First-principles data

compound; symmetry; system; theory; result
WNi3Mg2; P4/mmm, No. 123; -; GGA-PBEsol; "DOS within ~0.4 eV of EF 0.567 states/eV per atom; maximum zone-centre phonon frequency ω_max of the modelled cell 390.9 cm^-1"
HfZrRu2Sb2; P-4m2, No. 115; -; DFT-LDA; "DOS within ~0.4 eV of EF 1.054 states/eV per atom; enthalpy of mixing ΔH_mix from the F-43m end members HfRuSb and ZrRuSb -0.417 meV per atom"
InGa5NPSb4; Pmm2, No. 25; -; HSE; DOS within ~0.4 eV of EF 0.030 states/eV per atom
Ir2AgAuSn8; I4/mmm; +2.25% shear strain between [001] and [100]; rMS-RPBEl; DOS within ~0.4 eV of EF 0.413 states/eV per atom
rock salt mercuric selenide; -; -; r2SCAN+SOC; DOS within ~0.4 eV of EF 0.432 states/eV per atom
TiPtFeAl; I-4m2; -; r²SCAN; "DOS within ~0.4 eV of EF 0.454 states/eV per atom; degree of spin polarisation around EF 30.50 %; max. atomic spin moment ms 1.590 Bohr magnetons"
Zn2P; C2/m, No. 12; -; DFT-LDA; DOS within ~0.4 eV of EF 0.268 states/eV per atom
NiCu2Ag2; Cm; -; DFT-LDA; DOS within ~0.4 eV of EF 0.547 states/eV per atom
TiMoN; P4/nmm, No. 129; -; GGA-PBEsol; DOS within ~0.4 eV of EF 0.552 states/eV per atom
Ba2SrCa7Cd2; I4mm, No. 107; -; r²SCAN; DOS within ~0.4 eV of EF 1.052 states/eV per atom
YLu3Co4C4; I-42m; -; GGA-PBEsol; "DOS within ~0.4 eV of EF 0.653 states/eV per atom; degree of spin polarisation around EF -19.78 %; arithmetic mean of the Voigt and Reuss shear moduli 68.80 GPa; modulus of elasticity (Hill average) 180.2 GPa; maximum zone-centre phonon frequency ω_max of the modelled cell 905.5 cm^-1; max. atomic spin moment ms 0.334 Bohr magnetons"
HfZrSi; Ima2; -; SCAN; DOS within ~0.4 eV of EF 0.455 states/eV per atom
Nb2FeZn3; R-3m, No. 166; -; GGA-PBEsol; "DOS within ~0.4 eV of EF 0.921 states/eV per atom; arithmetic mean of the Voigt and Reuss shear moduli 88.16 GPa; modulus of elasticity (Hill average) 224.1 GPa; second-order elastic constant C11 268.1 GPa; second-order elastic constant C12 99.58 GPa; second-order elastic constant C13 113.9 GPa"
ZrCuGaSn; P-1; -; r²SCAN; "DOS within ~0.4 eV of EF 0.337 states/eV per atom; maximum zone-centre phonon frequency ω_max of the modelled cell 243.6 cm^-1"
SrAg2Al3; P6/mmm, No. 191; -; PBEsol+D3(BJ); DOS within ~0.4 eV of EF 0.296 states/eV per atom
Hf2AlC; C2/m; -; rev-vdW-DF2; DOS within ~0.4 eV of EF 0.327 states/eV per atom
Sc4HfZrN4; C2/m; -; DFT-LDA; DOS within ~0.4 eV of EF 0.488 states/eV per atom
Sc2Nb2O7; C2/m; -; DFT-LDA; DOS within ~0.4 eV of EF 0.279 states/eV per atom
Cd2Pb2PSb3; C2, No. 5; -; r²SCAN; "DOS within ~0.4 eV of EF 0.130 states/eV per atom; maximum zone-centre phonon frequency ω_max of the modelled cell 276.4 cm^-1"
CaPdCoP2; F222, No. 22; -; HSE; "DOS within ~0.4 eV of EF 0.251 states/eV per atom; degree of spin polarisation around EF -19.96 %; max. atomic spin moment ms 1.853 Bohr magnetons"
In2Sc3P3N2; C2/m, No. 12; -; r2SCAN+D3(BJ); DOS within ~0.4 eV of EF 0.140 states/eV per atom
MnPdNi2; C2/m, No. 12; -; GGA-PBEsol; "DOS within ~0.4 eV of EF 1.107 states/eV per atom; degree of spin polarisation around EF 8.65 %; maximum zone-centre phonon frequency ω_max of the modelled cell 281.1 cm^-1; max. atomic spin moment ms 3.385 Bohr magnetons"
SrCa3Ag6In2; R3m, No. 160; -; optB88-vdW; DOS within ~0.4 eV of EF 0.497 states/eV per atom
Li3MgZn6Al2; R3m, No. 160; -; r2SCAN+D3(BJ); DOS within ~0.4 eV of EF 0.218 states/eV per atom